Co2YGeAs (space group Fmm2) was studied in r2SCAN+rVV10, where its average volume per atom equals 15.5 A^3/atom.